First-principles data

At the r2SCAN meta-GGA level, Ba4Ti3Se10 in I4/mmm (on the lattice of Ba4Zr3Se10) shows a mean nearest-neighbour (NN) spacing of 2.784 Å and an average distance from the Ti site to its 6 nearest neighbors of 2.615 Å.